Calculated properties

formula & system & method & remark & result \\
\hline
O vacancy with two H inside, in amorphous GaZnO (cation ratio Ga:Zn = 5:1) & sample of 8 electron-trapping sites, Fermi energy at the conduction band edge & r2SCAN meta-GGA & a learned potential made the glass; not checked against measurements & share of sites whose stable charge is +2 75 %; share of sites whose stable charge is 0 25 % \\
an O vacancy holding two H in amorphous In-Ga oxide (In:Ga = 3:1) & 8 sampled sites that can trap electrons, Fermi level at the conduction band minimum & r2SCAN meta-GGA & a learned potential made the glass; not checked against measurements & share of sites whose stable charge is +2 100 % \\
O vacancy that has trapped two H in amorphous In–Ga–Zn oxide of composition In:Ga:Zn = 2:3:1 & sample of 8 electron-trapping sites, Fermi energy at the conduction band edge & DD-PBE0 & a learned potential made the glass; not checked against measurements & share of sites whose stable charge is +2 62 %; share of sites whose stable charge is 0 38 % \\
an O vacancy holding two H in amorphous In-Ga-Zn oxide (In:Ga:Zn = 5:1:3) & 6 sampled sites that can trap electrons, Fermi level at the conduction band minimum & HSE06 hybrid DFT & a learned potential made the glass; not checked against measurements & share of sites whose stable charge is +2 100 % \\
an O vacancy holding two H in amorphous In-Zn oxide (In:Zn = 1:5) & 6 sampled sites that can trap electrons, Fermi level at the conduction band minimum & DD-PBE0 & a learned potential made the glass; not checked against measurements & share of sites whose stable charge is +2 100 % \\
V_O in a-In-Ga-Zn-O (In:Ga:Zn = 3:1:2) & sample of 24 electron-trapping sites, Fermi energy at the conduction band edge & HSE06 (relaxed in HSE06) & a learned potential made the glass; not checked against measurements & share of sites whose stable charge is +2 88 %; share of sites whose stable charge is 0 12 % \\
oxygen vacancy in amorphous indium–zinc oxide (In:Zn atomic ratio 1:2) & sample of 26 electron-trapping sites, Fermi energy at the conduction band edge & r2SCAN meta-GGA & a learned potential made the glass; not checked against measurements & share of sites whose stable charge is +2 92 %; share of sites whose stable charge is 0 8 % \\
an O vacancy holding two H in amorphous InGaZnO4 of low density (4.75 g/cm³) & 8 sampled sites that can trap electrons, Fermi level at the conduction band minimum & HSE06 (relaxed in HSE06) & a learned potential made the glass; not checked against measurements & share of sites whose stable charge is +2 62 %; share of sites whose stable charge is 0 38 % \\
oxygen vacancy in amorphous indium–zinc oxide (In:Zn atomic ratio 2:1) & sample of 23 electron-trapping sites, Fermi energy at the conduction band edge & HISS & a learned potential made the glass; not checked against measurements & share of sites whose stable charge is +2 57 %; share of sites whose stable charge is 0 43 % \\
an O vacancy holding two H in amorphous In-Zn oxide (In:Zn = 1:1) & 7 sampled sites that can trap electrons, Fermi level at the conduction band minimum & r2SCAN meta-GGA & a learned potential made the glass; not checked against measurements & share of sites whose stable charge is +2 100 % \\
O vacancy that has trapped two H in amorphous In–Ga–Zn oxide of composition In:Ga:Zn = 4:2:3 & sample of 6 electron-trapping sites, Fermi energy at the conduction band edge & HSE06 hybrid DFT & a learned potential made the glass; not checked against measurements & share of sites whose stable charge is +2 100 % \\
V_O in a-In-Ga-Zn-O (In:Ga:Zn = 2:1:1) & sample of 32 electron-trapping sites, Fermi energy at the conduction band edge & HSE06 hybrid DFT & a learned potential made the glass; not checked against measurements & share of sites whose stable charge is +2 78 %; share of sites whose stable charge is 0 22 % \\